First-principles data

At the rev-vdW-DF2 level, 1T-NbSe2 (ε_biax = -1% in the (0001) plane) shows a near-Fermi-level density of states (DOS, window half-width ≈ 0.2 eV) of 0.570 states/eV per atom, a Fermi-surface average of v_F of 4.931 10⁵ m/s, a strain energy of 1.806 meV atom⁻¹ and a mean biaxial stress (tension positive) of -1.585 GPa.

At the rSCAN level, GeNb3C3Sn (space group Pmm2) (on the lattice of GePb3C3Sn) shows a near-Fermi-level density of states (DOS, window half-width ≈ 0.2 eV) of 0.461 states/eV per atom.

According to PBEsol, the iron bismuth iodide FeBiI (space group Pmn21) (-2.25% uniaxial strain parallel to [001]) has a near-Fermi-level density of states (DOS, window half-width ≈ 0.2 eV) of 0.837 states/eV per atom, a spin polarization near the Fermi level of -48.21 % and a largest on-site spin moment of 1.763 μ_B.

According to SCAN, TaWCSi (space group C2/m) (ε_biax = +1.2% in the (001) plane) has a near-Fermi-level density of states (DOS, window half-width ≈ 0.2 eV) of 0.354 states/eV per atom, a strain energy of 5.607 meV atom⁻¹ and a mean biaxial stress (tension positive) of 6.008 GPa.

At the r2SCAN level, a two-dimensional crystal of vanadium sulfide VS2 (ε_biax = +1.6% in plane) (remark: doubtful: a missing or small moment may come from starting with too little spin, or none) shows a near-Fermi-level density of states (DOS, window half-width ≈ 0.2 eV) of 0.830 states/eV per atom, a strain energy of 5.264 meV atom⁻¹ and a mean in-plane stress (σ_xx + σ_yy)/2 (negative in compression) of 1.756 N/m.

According to LDA, the bismuth niobium selenide BiNbSe4 (space group P-6m2) (ε_biax = -2.4% in the (0001) plane) has a near-Fermi-level density of states (DOS, window half-width ≈ 0.2 eV) of 0.843 states/eV per atom.

According to PBEsol, NaGa2 (space group I4/mmm) has a near-Fermi-level density of states (DOS, window half-width ≈ 0.2 eV) of 0.280 states/eV per atom and a Fermi-surface average of v_F of 9.675 10⁵ m/s.

At the PBEsol level, the hafnium chromium nitride HfCrN2 (space group P4/mmm) shows a near-Fermi-level density of states (DOS, window half-width ≈ 0.2 eV) of 0.352 states/eV per atom, a Fermi-surface average of v_F of 5.726 10⁵ m/s, a spin polarization near the Fermi level of 25.73 % and a largest on-site spin moment of 2.468 μ_B.

According to PBE+D3, the magnesium copper germanide Mg2CuGe (space group F-43m) has a near-Fermi-level density of states (DOS, window half-width ≈ 0.2 eV) of 0.430 states/eV per atom and a Fermi-surface average of v_F of 9.123 10⁵ m/s.

According to r2SCAN, alpha-WB (space group I41/amd) (-4.5% uniaxial strain parallel to [001]) has a near-Fermi-level density of states (DOS, window half-width ≈ 0.2 eV) of 0.281 states/eV per atom, a strain energy of 36.97 meV atom⁻¹ and a stress along the uniaxial loading direction (positive for tension) of -26.37 GPa.

According to PW91, intermetallic AgCu2Au (space group P3m1) has a near-Fermi-level density of states (DOS, window half-width ≈ 0.2 eV) of 0.288 states/eV per atom and a Fermi-surface average of v_F of 11.26 10⁵ m/s.

At the LDA level, ordered In2S1.5Te1.5 (space group C2/m) shows a near-Fermi-level density of states (DOS, window half-width ≈ 0.2 eV) of 0.178 states/eV per atom.

At the r2SCAN level, intermetallic MnCoPtNi (space group Pmmm) (ε_biax = +3% in the (001) plane) shows a near-Fermi-level density of states (DOS, window half-width ≈ 0.2 eV) of 0.522 states/eV per atom, a Fermi-surface average of v_F of 5.082 10⁵ m/s, a spin polarization near the Fermi level of -32.28 % and a largest on-site spin moment of 3.838 μ_B.

According to TPSS, antiperovskite Cr3GaN (space group Pm-3m) (+1.5% uniaxial strain parallel to [111]) has a near-Fermi-level density of states (DOS, window half-width ≈ 0.2 eV) of 1.015 states/eV per atom.

At the vdW-DF-cx level, intermetallic AgInCuSn (space group Pm) shows a near-Fermi-level density of states (DOS, window half-width ≈ 0.2 eV) of 0.338 states/eV per atom.

According to PBEsol, intermetallic MnFeNi6 (space group Fm-3m) (ε_biax = -0.75% in the (001) plane) has a near-Fermi-level density of states (DOS, window half-width ≈ 0.2 eV) of 0.799 states/eV per atom, a spin polarization near the Fermi level of -30.47 %, a largest on-site spin moment of 3.148 μ_B, a strain energy of 1.207 meV atom⁻¹ and a mean biaxial stress (tension positive) of -2.240 GPa.

At the r2SCAN+rVV10 level, Cd5STe4 (space group I4/mmm) (at 1.5 GPa) shows a near-Fermi-level density of states (DOS, window half-width ≈ 0.2 eV) of 0.253 states/eV per atom.

At the PBEsol level, the calcium lead titanium sulfide CaPbTi2S6 (space group P4/mmm) shows a near-Fermi-level density of states (DOS, window half-width ≈ 0.2 eV) of 0.293 states/eV per atom.

At the LDA (VWN) level, TaVCSi (space group R3m) (ε_biax = +2.25% in the (0001) plane) shows a near-Fermi-level density of states (DOS, window half-width ≈ 0.2 eV) of 0.842 states/eV per atom and a Fermi-surface average of v_F of 3.591 10⁵ m/s.

According to PBE, the niobium molybdenum nitride NbMoN2 (space group Pmm2) has a near-Fermi-level density of states (DOS, window half-width ≈ 0.2 eV) of 0.410 states/eV per atom and a Fermi-surface average of v_F of 4.400 10⁵ m/s.

At the PBEsol level, FeB-type TiSi ((100) plane strained biaxially by +2.4%, remaining dimensions unchanged) shows a near-Fermi-level density of states (DOS, window half-width ≈ 0.2 eV) of 0.338 states/eV per atom.

At the PBE level, intermetallic IrCo2Ni (space group P3m1) shows a near-Fermi-level density of states (DOS, window half-width ≈ 0.2 eV) of 1.280 states/eV per atom, a Fermi-surface average of v_F of 2.561 10⁵ m/s, a spin polarization near the Fermi level of -19.31 % and a largest on-site spin moment of 1.722 μ_B.

According to revPBE+D3(BJ), the tin selenide SnSe2 (space group P63/mmc) has a near-Fermi-level density of states (DOS, window half-width ≈ 0.2 eV) of 0.394 states/eV per atom and a relative energy (octahedral 1T polymorph taken as zero) of 203.3 meV atom⁻¹.

According to rev-vdW-DF2, SnPTe3 (space group C2/m) (remark: doubtful) has a near-Fermi-level density of states (DOS, window half-width ≈ 0.2 eV) of 0.174 states/eV per atom.